First-principles data

gaseous GaCl (name: gallium monochloride) was studied in ωB97M-V//ωB97X-D3(BJ), where its Ga 4p character of the excess-electron orbital in the relaxed anion equals 93 %, its Cl 3p character of the excess-electron orbital in the relaxed anion equals 4 % and its excess-electron orbital RMS radius (optimised anion) equals 2.6 Å.
Within ωB97M-V//ωB97X-D3(BJ), gaseous GaH(NH2)2 (name: diamidohydridogallium) (remark: the ion is at best metastable) is found to have a Ga 4p character of the excess-electron orbital in the relaxed anion of 46 %, a N 2p character of the excess-electron orbital in the relaxed anion of 17 %, a Ga 4s character of the excess-electron orbital in the relaxed anion of 17 %, a H 1s character of the excess-electron orbital in the relaxed anion of 6 %, an added-electron orbital character not attributable to occupied free-atom shells (geometry-optimized anion) of 14 % and an excess-electron orbital RMS radius (optimised anion) of 2.4 Å.
gaseous GaMe2(NMe3) (name: dimethyl(trimethylamine)gallium) was studied in ωB97M-V//ωB97X-D3(BJ), where its Ga 4p character of the excess-electron orbital in the relaxed anion equals 39 %, its Ga 4s character of the excess-electron orbital in the relaxed anion equals 29 %, its C 2p character of the excess-electron orbital in the relaxed anion equals 15 %, its H 1s character of the excess-electron orbital in the relaxed anion equals 6 %, its C 2s character of the excess-electron orbital in the relaxed anion equals 4 % and its added-electron orbital character not attributable to occupied free-atom shells (geometry-optimized anion) equals 6 %.
gaseous Ga(SiCl3)Cl2 (name: dichloro(trichlorosilyl)gallium) was studied in ωB97M-V//ωB97X-D3(BJ), where its Ga 4p character of the excess-electron orbital in the relaxed anion equals 32 %, its Ga 4s character of the excess-electron orbital in the relaxed anion equals 25 %, its Cl 3p character of the excess-electron orbital in the relaxed anion equals 24 %, its Si 3s character of the excess-electron orbital in the relaxed anion equals 6 %, its added-electron orbital character not attributable to occupied free-atom shells (geometry-optimized anion) equals 9 % and its excess-electron orbital RMS radius (optimised anion) equals 2.2 Å.